Simulation summary

Within PBE0-D3(BJ)/SMD//B3LYP-D4, the transformation of HF plus Ge(SiH₃)₃(OSiH₃) into GeF(SiH₃)₂(OSiH₃) plus SiH₄ under aqueous conditions (undissociated molecules at 1 mol/L in pure water, no explicit solvent) (remark: checked against only a few measurements; the continuum hydrates HF too weakly) is found to have a Gibbs energy of reaction at 25 °C of -35.5 kJ/mol.
the transformation of H₂O₂ plus SiH(OH)(SiH₃)₂ into H₂O plus SiH(OH)(SiH₃)(OSiH₃) under aqueous conditions (undissociated molecules at 1 mol/L in pure water, no explicit solvent) was studied in DLPNO-CCSD(T)/CBS//B3LYP-D4 plus ωB97M-V/SMD solvation (remark: checked against only a few measurements), where its Gibbs energy of reaction at 25 °C equals -536.5 kJ/mol.
the transformation of HCl plus SiF(NH₂)₂(NHSiH₃) into SiH₃(NH₂) plus SiFCl(NH₂)₂ under aqueous conditions (undissociated molecules at 1 mol/L in pure water, no explicit solvent) was studied in ωB97M-V/SMD//B3LYP-D4 (remark: checked against only a few measurements), where its Gibbs energy of reaction at 25 °C equals -33.0 kJ/mol and its electronic energy of reaction equals -31.4 kJ/mol.
Within ωB97M-V/SMD//B3LYP-D4, the solution reaction HCl + Hf(OH)₃(NHHf(OH)₃) → Hf(OH)₃(NH₂) + HfCl(OH)₃ (solvent: water) (undissociated molecules at 1 mol/L in pure water, no explicit solvent) (remark: checked against only a few measurements) is found to have a Gibbs energy of reaction at 25 °C of -96.0 kJ/mol and an electronic energy of reaction of -102.0 kJ/mol.
the aqueous reaction H2O + SiH(SiH3)3 → Si(OH)(SiH3)3 + H2 (undissociated molecules at 1 mol/L in pure water, no explicit solvent) was studied in ωB97M-V/C-PCM//B3LYP-D4 (remark: checked against only a few measurements), where its Gibbs energy of reaction at 25 °C equals -41.6 kJ/mol.
the transformation of NH₃ plus GeH₂(SiH₃)₂ into GeH₂(NH₂)(SiH₃) plus SiH₄ under aqueous conditions (undissociated molecules at 1 mol/L in pure water, no explicit solvent) was studied in PBE0-D3(BJ)/SMD//B3LYP-D4 (remark: checked against only a few measurements), where its Gibbs energy of reaction at 25 °C equals 36.1 kJ/mol.
Within ωB97M-V/SMD//B3LYP-D4, the aqueous reaction SiF(OSiH3)3 + H2O2 → HF + Si(OOH)(OSiH3)3 (undissociated molecules at 1 mol/L in pure water, no explicit solvent) (remark: checked against only a few measurements; the continuum hydrates HF too weakly) is found to have a Gibbs energy of reaction at 25 °C of 56.8 kJ/mol and an electronic energy of reaction of 51.8 kJ/mol.
the transformation of CH₃C(O)OOH plus SiH(GeH₃)(SiH₃)₂ into CH₃COOH plus SiH(SiH₃)₂(OGeH₃) under aqueous conditions (undissociated molecules at 1 mol/L in pure water, no explicit solvent) was studied in PBE0-D3(BJ)/SMD//B3LYP-D4 (remark: checked against only a few measurements), where its Gibbs energy of reaction at 25 °C equals -383.7 kJ/mol.
Within ωB97M-V/C-PCM//B3LYP-D4, the transformation of H₂O₂ plus GeH(OH)(GeH₃)₂ into H₂O plus Ge(OH)₂(GeH₃)₂ under aqueous conditions (undissociated molecules at 1 mol/L in pure water, no explicit solvent) (remark: checked against only a few measurements) is found to have a Gibbs energy of reaction at 25 °C of -368.3 kJ/mol.
the transformation of NH₃ plus SiF(NH₂)₂(NHSiH₃) into SiH₃(NH₂) plus SiF(NH₂)₃ under aqueous conditions (undissociated molecules at 1 mol/L in pure water, no explicit solvent) was studied in PBE0-D3(BJ)/SMD//B3LYP-D4 (remark: checked against only a few measurements), where its Gibbs energy of reaction at 25 °C equals 8.9 kJ/mol.
Within r²SCAN-D4/SMD//B3LYP-D4, the transformation of HCl plus Si(NH₂)(NHSiH₃)₃ into NH₃ plus SiCl(NHSiH₃)₃ under aqueous conditions (undissociated molecules at 1 mol/L in pure water, no explicit solvent) (remark: checked against only a few measurements) is found to have a Gibbs energy of reaction at 25 °C of -50.2 kJ/mol.
the transformation of HF plus SiH(GeH₃)₂(SiH₃) into SiHF(GeH₃)₂ plus SiH₄ under aqueous conditions (undissociated molecules at 1 mol/L in pure water, no explicit solvent) was studied in ωB97M-V/C-PCM//B3LYP-D4 (remark: checked against only a few measurements), where its Gibbs energy of reaction at 25 °C equals -96.4 kJ/mol.
the aqueous transformation of the reactants H₂O and Al(OH)₂(NHAl(OH)₂(H₂O))(H₂O) into the products Al(OH)₂(NH₂)(H₂O) and Al(OH)₃(H₂O) (undissociated molecules at 1 mol/L in pure water, no explicit solvent) was studied in ωB97M-V/SMD//B3LYP-D4 (remark: checked against only a few measurements), where its Gibbs energy of reaction at 25 °C equals -35.7 kJ/mol and its electronic energy of reaction equals -10.9 kJ/mol.
Within r²SCAN-D4/SMD//B3LYP-D4, the aqueous reaction H2O + H9N3O2Si3 (SMILES O[Si]1(O)N[SiH2]N[SiH2]N1) → Si(OH)3(NHSiH2NHSiH2NH2) (undissociated molecules at 1 mol/L in pure water, no explicit solvent) (remark: checked against only a few measurements) is found to have a Gibbs energy of reaction at 25 °C of -36.7 kJ/mol.
the transformation of H₂O₂ plus Al(OH)₂(SbH₂)(H₂O) into H₂O plus Al(OH)₂(OSbH₂)(H₂O) under aqueous conditions (undissociated molecules at 1 mol/L in pure water, no explicit solvent) was studied in ωB97M-V/SMD//B3LYP-D4 (remark: checked against only a few measurements), where its Gibbs energy of reaction at 25 °C equals -433.0 kJ/mol and its electronic energy of reaction equals -446.5 kJ/mol.
Within PBE0-D3(BJ)/SMD//B3LYP-D4, the aqueous reaction H2O2 + H8OSi4 (SMILES O[SiH]1[SiH2][SiH2][SiH2]1) → H2O + H8O2Si4 (SMILES O[SiH]1O[SiH2][SiH2][SiH2]1) (undissociated molecules at 1 mol/L in pure water, no explicit solvent) (remark: checked against only a few measurements) is found to have a Gibbs energy of reaction at 25 °C of -523.1 kJ/mol.
Within ωB97M-V/C-PCM//B3LYP-D4, the aqueous reaction H3PO4 + H8O6Si4 (SMILES O[Si]1(O)O[SiH2]O[SiH2]O[SiH2]O1) → Si(OH)2(OP(O)(OH)2)(OSiH2OSiH2OSiH2OH) (undissociated molecules at 1 mol/L in pure water, no explicit solvent) (remark: checked against only a few measurements) is found to have a Gibbs energy of reaction at 25 °C of 27.1 kJ/mol.
the aqueous transformation of the reactants H₂O and Zn(OH)(OGa(OH)₂(H₂O))(H₂O)₂ into the products Ga(OH)₃(H₂O) and Zn(OH)₂(H₂O)₂ (undissociated molecules at 1 mol/L in pure water, no explicit solvent) was studied in ωB97M-V/C-PCM//B3LYP-D4 (remark: checked against only a few measurements), where its Gibbs energy of reaction at 25 °C equals 85.1 kJ/mol.
the transformation of Si(CH₃)₂(NH₂)(NHSiH₃) plus H₂O into Si(OH)(CH₃)₂(NH₂) plus SiH₃(NH₂) under aqueous conditions (undissociated molecules at 1 mol/L in pure water, no explicit solvent) was studied in DLPNO-CCSD(T)/CBS//B3LYP-D4 plus ωB97M-V/SMD solvation (remark: checked against only a few measurements), where its Gibbs energy of reaction at 25 °C equals -40.1 kJ/mol.
Within r²SCAN-D4/SMD//B3LYP-D4, the aqueous reaction Si(CH3)(OSiH3)3 + H2O → CH4 + Si(OH)(OSiH3)3 (undissociated molecules at 1 mol/L in pure water, no explicit solvent) (remark: checked against only a few measurements) is found to have a Gibbs energy of reaction at 25 °C of -99.1 kJ/mol.
the aqueous reaction HF + Si(OH)2(OSiH3)(CH2SiH3) → SiH3(OH) + SiF(OH)2(CH2SiH3) (undissociated molecules at 1 mol/L in pure water, no explicit solvent) was studied in ωB97M-V/C-PCM//B3LYP-D4 (remark: checked against only a few measurements), where its Gibbs energy of reaction at 25 °C equals -30.2 kJ/mol.
Within DLPNO-CCSD(T)/CBS//B3LYP-D4 plus ωB97M-V/SMD solvation, the transformation of S(O)₂(OH)(OOH) plus Si(OH)₂(GeH₃)₂ into H₂SO₄ plus Si(OH)₂(GeH₃)(OGeH₃) under aqueous conditions (undissociated molecules at 1 mol/L in pure water, no explicit solvent) (remark: checked against only a few measurements) is found to have a Gibbs energy of reaction at 25 °C of -496.7 kJ/mol.
Within ωB97M-V/SMD//B3LYP-D4, [Ga(OH)₃(NH₂)]⁻ + H₂O → [Ga(OH)₄]⁻ + NH₃ (in water) (undissociated molecules at 1 mol/L in pure water, no explicit solvent) (remark: checked against only a few measurements) is found to have a Gibbs energy of reaction at 25 °C of -49.8 kJ/mol and an electronic energy of reaction of -41.8 kJ/mol.
Within ωB97M-V/C-PCM//B3LYP-D4, the transformation of CH₃C(O)OOH plus GeH₂F(GeH₃) into CH₃COOH plus GeH₂F(OGeH₃) under aqueous conditions (undissociated molecules at 1 mol/L in pure water, no explicit solvent) (remark: checked against only a few measurements) is found to have a Gibbs energy of reaction at 25 °C of -365.0 kJ/mol.
the solution reaction NH₂OH + Ti(OH)₃(OTi(OH)₃) → Ti(OH)₃(ONH₂) + Ti(OH)₄ (solvent: water) (undissociated molecules at 1 mol/L in pure water, no explicit solvent) was studied in LC-ωPBE-D3(BJ)/SMD//B3LYP-D4 (remark: checked against only a few measurements), where its Gibbs energy of reaction at 25 °C equals -16.1 kJ/mol.
Within ωB97M-V/SMD//B3LYP-D4, the transformation of HF plus SiH(OH)(SiH₃)₂ into SiHF(OH)(SiH₃) plus SiH₄ under aqueous conditions (undissociated molecules at 1 mol/L in pure water, no explicit solvent) (remark: checked against only a few measurements; the continuum hydrates HF too weakly) is found to have a Gibbs energy of reaction at 25 °C of -144.6 kJ/mol and an electronic energy of reaction of -139.3 kJ/mol.
the aqueous reaction Si(OH)3(NH2) + H2SO4 → NH3 + Si(OH)3(OS(O)2(OH)) (undissociated molecules at 1 mol/L in pure water, no explicit solvent) was studied in ωB97M-V/SMD//B3LYP-D4 (remark: checked against only a few measurements), where its Gibbs energy of reaction at 25 °C equals -30.0 kJ/mol and its electronic energy of reaction equals -39.6 kJ/mol.
the transformation of H₂O₂ plus Zr(OH)₃(NHZrF₃) into ZrF₃(OOH) plus Zr(OH)₃(NH₂) under aqueous conditions (undissociated molecules at 1 mol/L in pure water, no explicit solvent) was studied in ωB97M-V/SMD//B3LYP-D4 (remark: checked against only a few measurements), where its Gibbs energy of reaction at 25 °C equals -64.5 kJ/mol and its electronic energy of reaction equals -74.9 kJ/mol.
the transformation of H₂O₂ plus Ge(OH)₃(OGeF₃) into GeF₃(OOH) plus Ge(OH)₄ under aqueous conditions (undissociated molecules at 1 mol/L in pure water, no explicit solvent) was studied in ωB97M-V/SMD//B3LYP-D4 (remark: checked against only a few measurements), where its Gibbs energy of reaction at 25 °C equals 24.4 kJ/mol and its electronic energy of reaction equals 31.9 kJ/mol.
the aqueous reaction CH3C(O)OOH + H16Si10 (SMILES [SiH2]1[SiH]2[SiH2][SiH]3[SiH2][SiH]1[SiH2][SiH]([SiH2]2)[SiH2]3) → CH3COOH + H16OSi10 (SMILES O1[SiH2][SiH]2[SiH2][SiH]3[SiH2][SiH]1[SiH2][SiH]([SiH2]2)[SiH2]3) (undissociated molecules at 1 mol/L in pure water, no explicit solvent) was studied in PBE0-D3(BJ)/SMD//B3LYP-D4 (remark: checked against only a few measurements), where its Gibbs energy of reaction at 25 °C equals -439.4 kJ/mol.
Within PBE0-D3(BJ)/SMD//B3LYP-D4, the aqueous-phase reaction between SiF₃(CH₃) and H₃PO₄ giving SiF₃(OP(O)(OH)₂) and CH₄ (undissociated molecules at 1 mol/L in pure water, no explicit solvent) (remark: checked against only a few measurements) is found to have a Gibbs energy of reaction at 25 °C of -52.2 kJ/mol.
Within ωB97M-V/C-PCM//B3LYP-D4, the transformation of HF plus SiH(OH)(GeH₃)₂ into SiF(OH)(GeH₃)₂ plus H₂ under aqueous conditions (undissociated molecules at 1 mol/L in pure water, no explicit solvent) (remark: checked against only a few measurements) is found to have a Gibbs energy of reaction at 25 °C of -113.0 kJ/mol.